r²SCAN+U predicts that Ru2VO6 (#14) has an average volume per atom of 10.2 Å³/atom.
r2SCAN gives the (101) surface of Ca4MgPdSi2 (I4/mcm) a surface energy per unit area of 0.94 J/m2.
r²SCAN+rVV10 predicts that Au2Se (I41/amd) (no spin) has a formation enthalpy of -0.01 eV per atom.
r²SCAN+rVV10 predicts that FeCN3H6Se2 (#2) has a K0 of 16 GPa.
r2SCAN gives Mg3IrO6 (#206) a K0 of 149 GPa.
r2SCAN gives NaSmUO5 (P-1) a formation enthalpy of -3.25 eV per atom.
AFQMC on cohesion (with the RPA's size correction) gives Ca2Si (Fm-3m) an AFQMC cohesive energy of 3.30 eV per atom and a relative correlation contribution to the cohesive energy of 39 %.
r²SCAN+rVV10 gives La2FeTe4 (#71) a formation enthalpy of -1.36 eV per atom.